Computed values

Compound; Symmetry; Case; Method; Remark; Result
VAu3Se4; P-43m, #215; Sb_Se, 1 in 16; r2SCAN; -; substitution energy 0.80 eV
Bi2CdRa2; Ibam, #72; neutral Cd_i, 30-atom cell, from the pure elements; PBEsol; doubtful: it relaxed to a cell whose proportions differ from the given one's by over 8%; formation energy 0.66 eV
Pt3Mg5; I4/mcm, #140; (100)-oriented surface, 10.2 Å film; r2SCAN; doubtful; density of states within about 0.2 eV of the Fermi level 0.367 states/eV per atom
CsIO3; Pmn21; (100) surface, 13.1 Å film; HSE06; -; "mean distance to the nearest neighbour 2.062 Å; distance between the film's outermost nuclei 12.17 Å; shortest distance between two atoms 1.785 Å"
Ag3Br2Cl2; P-1, #2; (100)-oriented surface, 7.8 Å film; mBEEF; -; electron affinity 6.49 eV
AlAuS2; C2/c, #15; (001)-oriented surface, 8.8 Å film; r2SCAN; -; electron affinity 3.58 eV
La6Sb2AsTe3; P-1, #2; Y_La (next to 2 As, 1 Sb and 3 Te), 1 in 18; PBEsol; -; density of states within about 0.4 eV of the Fermi level 0.443 states/eV per atom
Sn4CoSc; Fmmm, #69; Fe_Co, 1 in 4; r2SCAN+rVV10; doubtful: the cells may be in different spin or electronic states, so their differences needn't come from the stated change; density of states within about 0.4 eV of the Fermi level 0.483 states/eV per atom
Zn3Hg2S4Se; Cm, #8; (010)-oriented surface, 5.9 Å film; HSE06; -; surface energy 0.35 J/m2
Mg2Ba2P2O; I4/mmm, #139; -; rSCAN; -; theoretical band gap 0.71 eV
Ta2MoGa2; P4/mbm; -; PBEsol; -; "elastic constant C33 306.2 GPa; elastic constant C44 156.3 GPa; Poisson's ratio (Hill average) 0.293; longitudinal speed of sound in a polycrystal 5.228 km/s; transverse speed of sound in a polycrystal 2.830 km/s; elastic Debye temperature 375.1 K"
Zn6AgZr2; P6/mmm, #191; -; TPSS; -; density of states within about 0.4 eV of the Fermi level 0.533 states/eV per atom
Hf3SrAs4; P63/mmc, #194; neutral V_As (next to 3 Hf and 3 Sr), 48-atom cell; r2SCAN; -; "mean outward shift of the defect site's first shell of neighbours 0.057 Å; largest shift of a host atom 0.124 Å"
AgAuMgSr; R3m, #160; (11-20)-oriented surface, 7.0 Å film; r2SCAN+SOC; doubtful: it includes the strain energy of another functional's geometry; surface energy 0.78 J/m2
Ga2Ni3Sc; P63/mmc, #194; (10-10)-oriented surface, 3.5 Å film; HSE06; -; density of states within about 0.2 eV of the Fermi level 0.456 states/eV per atom
WTa4; I4/m, #87; (100)-oriented surface, 10.9 Å film; GAM; -; work function 3.99 eV
Al5In; P4/mmm, #123; (110)-oriented surface, 8.3 Å film; LDA; doubtful: it includes the strain energy of another functional's geometry; surface energy 0.89 J/m2
GaHg2CsTe4; I222, #23; (001)-oriented surface, 14.1 Å film; PBEsol+D3; -; electron affinity 3.82 eV
InCaClBr2; Cmcm, #63; neutral V_Br, 30-atom cell; RS-DDH; -; "theoretical widest gap near the Fermi level 2.395 eV; theoretical gap between filled and empty levels 1.738 eV; net spin moment of the cell 1 μB; largest spin moment on one atom 0.095 μB"
Al5NiTi; R3m, #160; Cd_Al (site 5 of 5), 1 in 20; PBEsol; -; substitution energy 0.74 eV
PtK2; Fm-3m, #225; (111)-oriented surface, 8.6 Å film; GW (G₀W₀@r2SCAN); -; theoretical band gap 2.57 eV
ZrCoSi; P4/nmm; -; r2SCAN+rVV10; -; volume 14.8 Å³/atom
Ni6PdPt2; P42/mnm, #136; -; r2SCAN; -; magnetic moment 0.65 μB/atom
MoW2Ta3; P2/m, #10; -; HSE06; doubtful: it includes the strain energy of another functional's geometry; formation energy -0.06 eV/atom
Ba4Ag8SnBiAs6; I-42m; -; PBEsol; doubtful; density of states within about 0.4 eV of the Fermi level 0.311 states/eV per atom
In2Ti5Sb; I4/mmm, #139; neutral Sb_i, 32-atom cell, from the pure elements; PBEsol; -; formation energy 3.63 eV
GaIn3N2As2; Cm, #8; (010)-oriented surface, 7.7 Å film; HSE06; -; theoretical band gap 1.35 eV
Al5Cu7Zr; Cm, #8; neutral V_Cu (site 2 of 3), 26-atom cell, from the pure elements; r2SCAN-L; doubtful: it includes the strain energy of another functional's geometry; formation energy 1.38 eV
Cu2AgAu; Pmmm, #47; -; EAM (force field); without LO-TO splitting; highest zone-center phonon 203 cm-1
Au2ScMg; P63/mmc, #194; (10-10)-oriented surface, 11.8 Å film; HSE06; doubtful: it includes the strain energy of another functional's geometry; surface energy 1.55 J/m2
CuTeSeCl; P21/c; sheet, 2 layers; rVV10; -; electron affinity 4.68 eV
Sc2Se3; R-3m; sheet, 2 layers; LDA; -; electron affinity 5.16 eV